First-principles data

According to LAK with a full core hole on r²SCAN geometries, an O atom (neighbours Ga at 1.86 Å (which has 4 O), Ga at 1.90 Å (4 O), Ga at 1.92 Å (4 O); 3.82 Å from the defect) at an O vacancy (charge +2; the missing O was bonded to 1 In and 2 Ga; nearest metals In at 1.9 Å, Ga at 2.0 Å, Ga at 2.6 Å, Ga at 2.7 Å and In at 3.3 Å) in amorphous In-Ga oxide (In:Ga = 1:5) (remark: such values missed their lab check; a learned potential made the glass; includes a lasting rearrangement of the glass) has an oxygen K-edge absorption threshold shift ΔE relative to the same atom in the absence of the defect of 0.64 eV and an O K-edge XAS spectral centroid relative to that of the same atom in the absence of the defect of -0.15 eV.
At the r²SCAN with a full core hole level, an O atom (neighbours Ga at 1.82 Å (which has 4 O), Ga at 1.96 Å (3 O), In at 2.10 Å (5 O); 2.35 Å from the defect) at an O vacancy (charge 0; the missing O was bonded to 1 In and 2 Ga; nearest metals Ga at 1.5 Å, In at 1.9 Å, Ga at 2.4 Å, In at 3.2 Å and Ga at 3.6 Å) in amorphous In-Ga-O with In:Ga = 1:2 (remark: such values missed their lab check; a learned potential made the glass) shows an oxygen K-edge absorption threshold shift ΔE relative to the same atom in the absence of the defect of -0.68 eV and an O K-edge XAS spectral centroid relative to that of the same atom in the absence of the defect of -0.05 eV.
According to r²SCAN with half a core hole, an O atom (of a hydroxyl; neighbours In at 2.12 Å (which has 6 O), In at 2.26 Å (6 O); H at 0.976 Å; 0.98 Å from the defect) at interstitial H (charge +1; as a hydroxyl; nearest metals Ga at 2.5 Å, In at 2.6 Å, In at 2.7 Å, In at 2.8 Å and In at 2.8 Å) in amorphous 3:2:1 indium-gallium-zinc oxide (remark: such values missed their lab check; a learned potential made the glass) has an oxygen K-edge absorption threshold shift ΔE relative to the same atom in the absence of the defect of 1.02 eV and an O K-edge XAS spectral centroid relative to that of the same atom in the absence of the defect of 1.10 eV.
At the LAK with a full core hole on r²SCAN geometries level, a hydroxyl's O at interstitial H (charge +1) in low-density non-crystalline InGaZnO$_{4}$ (mass density 5.24 g/cm³) (remark: such values missed their lab check; a learned potential made the glass; some sites aren't minima in HSE06; some sites include a lasting rearrangement of the glass) shows a ΔE$_{onset}$(O K-edge), defect minus pristine at the same atom, mean of 3 sites bonded to 1 In, 1 Ga and 1 Zn of 1.86 eV, a ΔE$_{onset}$(O K-edge), defect minus pristine at the same atom, mean of 3 sites bonded to 3 Zn of 1.97 eV, a mean O K-edge XAS centroid shift over 36 sites, relative to the same atom in the defect-free structure of 0.85 eV, a shift of the intensity-weighted mean energy of the oxygen K-edge absorption from the same atom's defect-free value, minimum over 36 sites of 0.48 eV and a shift in the center of gravity of the O K-edge absorption spectrum relative to the same atom in the defect-free structure, highest value among 36 sites of 1.45 eV.
At the LAK with a full core hole on r²SCAN geometries level, an O atom (neighbours In at 2.01 Å (which has 5 O), In at 2.08 Å (6 O); 3.85 Å from the defect) at an O vacancy (charge +2; the missing O was bonded to 2 In and 1 Ga; nearest metals Ga at 1.3 Å, In at 2.4 Å, In at 2.5 Å, Zn at 2.9 Å and In at 3.3 Å) in amorphous In-Ga-Zn oxide (In:Ga:Zn = 10:1:1) (remark: such values missed their lab check; a learned potential made the glass; includes a lasting rearrangement of the glass) shows an oxygen K-edge absorption threshold shift ΔE relative to the same atom in the absence of the defect of -1.20 eV and an O K-edge XAS spectral centroid relative to that of the same atom in the absence of the defect of -0.23 eV.
According to r²SCAN with half a core hole, an O atom (of a hydroxyl; neighbours Ga at 1.95 Å (which has 5 O), Zn at 1.97 Å (4 O); H at 0.990 Å; 0.99 Å from the defect) at interstitial H (charge +1; as a hydroxyl; nearest metals Zn at 2.2 Å, Zn at 2.6 Å, Ga at 2.7 Å, Ga at 2.8 Å and In at 2.9 Å) in amorphous 1:2:1 indium-gallium-zinc oxide (remark: such values missed their lab check; a learned potential made the glass) has an oxygen K-edge absorption threshold shift ΔE relative to the same atom in the absence of the defect of 1.42 eV and an O K-edge XAS spectral centroid relative to that of the same atom in the absence of the defect of 1.25 eV.
At the r²SCAN with a full core hole level, an O atom (neighbours Ga at 1.87 Å (which has 4 O), In at 2.15 Å (5 O), In at 2.18 Å (6 O); 2.6 Å from the defect) at an O vacancy (charge +2; the missing O was bonded to 1 In and 2 Ga; nearest metals Ga at 2.2 Å, In at 2.3 Å, Ga at 2.4 Å, Ga at 3.4 Å and Zn at 3.5 Å) in amorphous 2:3:1 indium-gallium-zinc oxide (remark: such values missed their lab check; a learned potential made the glass) shows an oxygen K-edge absorption threshold shift ΔE relative to the same atom in the absence of the defect of 0.14 eV and an O K-edge XAS spectral centroid relative to that of the same atom in the absence of the defect of -0.29 eV.
According to r²SCAN with half a core hole, an O atom (neighbours Zn at 1.92 Å (which has 3 O), In at 2.06 Å (6 O), In at 2.09 Å (4 O); 2.63 Å from the defect) at an O vacancy (charge +2; the missing O was bonded to 3 In; nearest metals In at 2.4 Å, In at 2.5 Å, Zn at 2.8 Å, In at 3.2 Å and In at 3.4 Å) in amorphous In-Zn-O with In:Zn = 2:1 (remark: such values missed their lab check; a learned potential made the glass) has an oxygen K-edge absorption threshold shift ΔE relative to the same atom in the absence of the defect of 0.05 eV and an O K-edge XAS spectral centroid relative to that of the same atom in the absence of the defect of -0.25 eV.
According to r²SCAN with a full core hole, an O atom (of a hydroxyl; neighbours Ga at 1.93 Å (which has 4 O), In at 2.21 Å (5 O); H at 0.974 Å; 0.97 Å from the defect) at interstitial H (charge +1; as a hydroxyl; nearest metals Ga at 2.4 Å, Ga at 2.6 Å, In at 2.6 Å, Zn at 2.8 Å and In at 3.3 Å) in amorphous 1:4:1 indium-gallium-zinc oxide (remark: such values missed their lab check; a learned potential made the glass; includes a lasting rearrangement of the glass) has an oxygen K-edge absorption threshold shift ΔE relative to the same atom in the absence of the defect of 1.88 eV and an O K-edge XAS spectral centroid relative to that of the same atom in the absence of the defect of 0.86 eV.
At the r²SCAN with half a core hole level, an O atom (of a hydroxyl; neighbours Ga at 1.98 Å (which has 5 O), Zn at 1.98 Å (4 O), Zn at 2.00 Å (4 O); H at 1.019 Å; 1.02 Å from the defect) at interstitial H (charge +1; as a hydroxyl; nearest metals Zn at 2.3 Å, Ga at 2.3 Å, Zn at 2.4 Å, Ga at 2.6 Å and Ga at 2.6 Å) in amorphous Ga-Zn oxide (Ga:Zn = 1:1) (remark: such values missed their lab check; a learned potential made the glass) shows an oxygen K-edge absorption threshold shift ΔE relative to the same atom in the absence of the defect of 1.86 eV and an O K-edge XAS spectral centroid relative to that of the same atom in the absence of the defect of 1.49 eV.